Compound; System; Method; Remark; Arrhenius desorption activation energy of the intact molecule at 250 °C [eV]; log10 of the molecular desorption rate constant in s⁻¹ at 150 °C; log10 of the molecular desorption rate constant in s⁻¹ at 250 °C; log10 of the molecular desorption rate constant in s⁻¹ at 350 °C; log10 of the molecular desorption rate constant in s⁻¹ at 450 °C
bare (111) face of rhodium; MoCl5 adsorbed, 0.99 nm² cell; transition-state theory on rev-vdW-DF2//r2SCAN+rVV10; "this method missed its lab check on desorption; its electronic state is in doubt; r2SCAN+rVV10's magnetism here may be an artefact"; 4.22; -32.0; -22.4; -15.9; -11.2